At the HSE06 level, orthorhombic PtSnTe in Pca2_1 shows a calculated Eg (direct) of 0.37 eV and a calculated energy gap including spin-orbit interaction of 0.15 eV.